Calculated properties

## LaRhSi3 (space group I4mm), Sb substituting for Si (5-fold site), 1 in 15
DFT (r2SCAN) results
substitution energy: 0.47 eV

## zirconium nitride (ZrN), slab model of the (10-10) surface, ~8 Å thick
DFT-PBE results
work function: 3.41 eV

## MoSi2-type FeAl2 (space group I4/mmm), neutral C interstitial, 27-atom cell, from the pure elements
DFT-PBE results
remark: doubtful: it includes the strain energy of another functional's geometry
formation energy: 2.80 eV

## HfSnS<sub>2</sub>Se<sub>2</sub> (space group P3m1, #156), gallium on the tin site (Ga<sub>Sn</sub>), 1 out of 4
DFT (LDA) results
remark: doubtful: the moment doesn't fit the electron count, so bands are partly filled on this k-mesh
net spin moment of the cell: 0.778 μB
largest spin moment on one atom: 0.104 μB

## Ga<sub>4</sub>Te<sub>2</sub>SeS, germanium on the gallium site (Ge<sub>Ga</sub>) (next to 1 Ga, 1 S and 2 Te) in a sheet, 6.25% Ge doping
DFT-PBEsol results
height between the outermost atoms: 5.204 Å
mean distance from the doped site to its 4 nearest neighbours: 2.542 Å
change in area per atom: 0.918 %

## GaAlP<sub>2</sub>(11-20) slab (space group R3m, #160), 9.6-Å-thick slab
DFT-PBE results
electron affinity: 4.65 eV

## CrMoN<sub>2</sub> (space group P3m1, #156)
DFT (LDA) results
remark: doubtful: it includes the strain energy of another functional's geometry
formation energy: -0.84 eV per atom

## Li<sub>2</sub>GaPTe (space group P4/mmm, #123), selenium on the phosphorus site (Se<sub>P</sub>), 1 out of 5
DFT-PBE results
remark: doubtful
substitution energy: -0.97 eV

## Pt2S3Te (space group P3m1), neutral Pt interstitial, 24-atom cell, from the pure elements
SevenNet-0 (machine-learned potential) results
remark: doubtful: it includes the strain energy of another functional's geometry
formation energy: 1.61 eV

## rhombohedral silver antimony telluride, neutral tellurium vacancy (V<sub>Te</sub>), 28-atom host supercell
DFT-PBE results
density of states within about 0.4 eV of the Fermi level: 0.280 states/eV per atom

## Mg<sub>3</sub>Au(0001) slab (space group P6<sub>3</sub>/mmc, #194), 8.5-Å-thick slab
DFT-PBE results
surface energy: 0.84 J/m²

## ZrHf<sub>3</sub>O<sub>8</sub>(010) slab (space group Cmmm, #65), 3.5-Å-thick slab
DFT-PBE results
mean distance to the nearest neighbour: 2.060 Å
distance between the film's outermost nuclei: 2.579 Å
shortest distance between two atoms: 2.048 Å

## Pb2SSe (space group P4/nmm), (100) surface, 6.4 Å film
TPSS results
electron affinity: 3.74 eV

## Zn<sub>4</sub>Ge<sub>2</sub>SnSiN<sub>8</sub> (space group P1, #1)
DFT-PBE results
mean electronic relative permittivity: 6.226

## ReCoP(001) slab (space group Pnma, #62), 10.1-Å-thick slab
DFT-PBE results
density of states within about 0.2 eV of the Fermi level: 0.900 states/eV per atom

## Bi<sub>2</sub>Sb<sub>2</sub>SeS<sub>3</sub>Te<sub>2</sub> (space group Pm, #6), freestanding sheet, number of layers: 2
PBE+D3(BJ) results
mean distance to the nearest neighbour: 2.791 Å
height between the outermost atoms: 16.67 Å
mean spacing of the layers: 9.528 Å